Simulation summary

Within r2SCAN meta-GGA, K$_{2}$Cu(CO$_{3}$)$_{2}$ in Fdd2 is found to have an electron effective mass m$_{e}$* along the a direction of 11 m₀, an electron effective mass along [010] of 13 m₀ and an electron effective mass along the c axis of 33 m₀.
TaNb12Pt3 in Pmmm was studied in r2SCAN meta-GGA, where its color coordinate L* equals 85, its a* (CIELAB colour) equals 0.00, its yellowness (b*) equals 1 and its CIELAB chroma C* equals 1.
Within r2SCAN meta-GGA, SrCu$_{2}$Zn$_{3}$ in Cmcm is found to have a shortest Cu–Zn distance of 2.47 Å and a shortest Sr–Zn distance of 3.20 Å.
Within r2SCAN meta-GGA, Y$_{2}$MoRu$_{3}$ in R$\bar{3}$m is found to have a reflectivity at 450 nm of 62 %, a reflectivity at 550 nm of 63 %, a reflectivity at 633 nm of 61 % and a reflectivity at 650 nm of 61 %.